Simulation summary

Calculations on La-site Si complexed with a vacant O site in hexagonal La2O3 (charge state +3, on the O site with 6 La neighbors at 2.73 Å and the O site with 4 La neighbors at 2.37–2.45 Å) with r²SCAN (remark: such values missed their lab check, which had only other elements) yield a La 3d binding energy shift relative to defect-free bulk in the initial-state approximation (single atom 2.0 Å from the defect centre) of 0.29 eV, a La 3d binding energy shift relative to defect-free bulk in the initial-state approximation (single atom 2.3 Å from the defect centre) of 0.41 eV, a La 3d binding energy shift relative to defect-free bulk in the initial-state approximation (single atom 2.9 Å from the defect centre) of 0.19 eV, a La 3d binding energy shift relative to defect-free bulk in the initial-state approximation (single atom 3.5 Å from the defect centre) of 0.34 eV, a La 3d binding energy shift relative to defect-free bulk in the initial-state approximation (single atom 3.6 Å from the defect centre) of 0.62 eV and a La 3d binding energy shift relative to defect-free bulk in the initial-state approximation (single atom 3.9 Å from the defect centre) of 0.55 eV.
With r²SCAN, we obtain for Al-site Hf in rhombohedral perovskite LaAlO3 (q = +1) (remark: such values missed their lab check, which had only other elements) a mean initial-state La 3d binding energy shift of 8 atoms at 3.4 Å from the defect centre, relative to the pristine crystal of 0.17 eV, an Al 2p binding energy shift relative to defect-free bulk in the initial-state approximation (single atom 3.8 Å from the defect centre) of 0.01 eV and an Al 2p binding energy shift relative to defect-free bulk in the initial-state approximation (single atom 5.4 Å from the defect centre) of 0.09 eV.